Computed values

DFT-r2SCAN predicts that YRh2Si2 [I4/mmm] (element: Rh) has a mean screening shift of the Rh 3d5/2 core level of 0.36 eV.

DFT-r2SCAN gives UAl2O6 [P42/mnm] a total magnetic moment per atom of 0.0 μ_B/atom.

r2SCAN+D4 gives WMoO6 [Pm] a lowest hole effective mass in any crystal direction of 1.01 m_e, an energy separation between the highest and second-highest valence bands at the VBM k-point of 0.02 eV and an electron effective mass averaged in the layer plane of 0.61 m_e.

r2SCAN, without spin-orbit coupling predicts that Ca3GeSe2S2 [Cm] has a me* of 0.25 m_e.

DFT-HSE06 predicts that RaBa3Ta2O9 [P63/m] has a computed smallest direct gap of 5.64 eV.

DFT-HSE06 gives ordered Ga0.5Al0.5Sb [P-4m2] a static dielectric constant of 13.

r2SCAN, for one domain at 0 K predicts that Ca2SbO6H3 [P63cm] has an absolute value of the piezoelectric charge constant d33 along the c axis of 15.4 pC/N.

r2SCAN+rVV10 gives CuCsI4 [Cm] a minimum plasma energy over polarizations of 0.05 eV, a solar absorptance of a flat surface of 65 %, a plasmonic FOM (−Re ε/Im ε) at 633 nm of 0.00 and an optical reflectivity at a wavelength of 633 nm of 34 %.

DFT-HSE06 gives InK2Br3 [Immm] a computed smallest direct gap of 3.66 eV.

a learned potential, harmonic, on a structure that the potential relaxed and DFT didn't gives NaLiN2O6 [R-3] (element: Li) a lowest zone-center optical phonon frequency (MLIP, imaginary shown as negative) of 68 cm-1, a ML-potential frequency of the top Gamma-point phonon excluding the LO shift of 1504 cm-1, a lowest vibrational wavenumber among modes that double the unit cell (machine-learned force field, negative when imaginary) of 59 cm-1, an imaginary soft-mode frequency from an ML potential (most negative value, 0 if none) of 0 cm-1, a maximum phonon frequency (machine-learning potential) of 1535 cm-1 and an average phonon frequency from a machine-learning interatomic potential of 535 cm-1.

r2SCAN+rVV10 gives AgNaTe [Pnma] a cell volume per atom of 25 Å3/atom.

r2SCAN+rVV10 gives GeIrSe [P21/c] a ρ_calc of 10.61 g/cc and a cohesive energy of the solid of 5.29 eV/atom.

DFT-r2SCAN gives BiK [Imma] a transparency bandwidth above the lowest plasmon energy of 0.00 eV, a hyperbolic bandwidth of 1.50 eV, a CIELAB chroma C*ab of 2, a L* of 79, an a* value of -1 and a CIE b* of 2.

r2SCAN+rVV10 predicts that Ba2As [R-3m] has a largest atomic magnetic moment of 0.05 Bohr magnetons, a magnetisation μ0M of 0.07 T and a magnitude of the spin polarisation of the Fermi-level density of states of 45 %.

derived from harmonic phonons (r2SCAN+U, with PBEsol+U's Born charges) predicts that Fe7ZnO8 [P-1] has a volumetric specific heat at 298 K from r2SCAN+U harmonic phonons of 3.41 MJ/(m³·K).

Boltzmann equation in PET-MAD, on a structure that the potential relaxed and DFT didn't predicts that Mg2ZnSb2 [P-4m2] (temperature: 300, grain: 50) has a relative weight of the Wigner coherence term in κ_lat at room temperature (BTE with an ML interatomic potential) of 3 %, a four-phonon scattering rate normalized to the total rate for heat-carrying phonons at room temperature (BTE with MLP force constants) of 12 %, a phonon mean free path at 50% cumulative lattice thermal conductivity at room temperature (BTE, machine-learning potential) of 44.7 nm and an average lattice thermal conductivity at room temperature for a grain size of 50 nm (BTE, machine-learning potential) of 1.55 W m-1 K-1.

DFT-PBEsol predicts that Nb4WSnC4 [P-6m2] has a thermal pressure coefficient at room temperature (PBEsol) of 3.99 MPa/K and an abs(mean αL) (PBEsol, 300 K) of 5.4 ppm/°C.

r2SCAN+rVV10 gives Cs3GeI3Br2 [Cmcm] a heat of formation of -1.4 eV/atom.

DFT-r2SCAN predicts that BeNaBN2 [Ima2] has an electronic contribution to the dielectric constant from r2SCAN of 3.74.

DFT-PBEsol gives La3Sb [Pm-3m] an ω_log of 8.6 meV, a clean-limit London penetration depth of 55 nm, a superconducting coherence length in the clean limit of 76 nm, a superconducting gap variation over the Fermi surface of 15 %, a twice the first moment of the Eliashberg function α²F(ω) of 78 meV² and a thermodynamic critical field Hc at 0 K of 58 mT.

DFT-r2SCAN gives Nb2N3 [P-4m2] a total magnetic moment per atom of 0.0 μ_B/atom.

r2SCAN+rVV10 gives InSiTe3 [R-3] a highest hole effective mass in any crystal direction of 2.20 m_e, an energy separation between the highest and second-highest valence bands at the VBM k-point of 0.41 eV, a smallest splitting between the lowest and next conduction bands near the conduction band minimum of 0.29 eV, a minimum splitting between the top two valence bands near the VBM of 0.00 eV and a mean in-plane effective mass of holes mh* of 0.51 m_e.

DFT-r2SCAN gives niobium digermanide [Fddd] a heat of formation of -0.3 eV/atom. As measured, NbGe2 (hexagonal, P6222) has a formation enthalpy of -87.1 kJ/mol (298 K, derived from disproportionation temperature and thermodynamic data).

HSE06 with spin-orbit coupling predicts that Ra2SbTe2F3 [Aem2] has a bandgap calculated using HSE06 with SOC of 0.57 eV, a valence-band-edge spin splitting calculated with HSE06 of 111 meV, a HSE06 spin-splitting energy ΔE at the CBM of 122 meV, a valley splitting at the valence band maximum (HSE06) of 111 meV and a HSE06 lowest direct band gap minus fundamental band gap, both including spin–orbit coupling of 0.00 eV.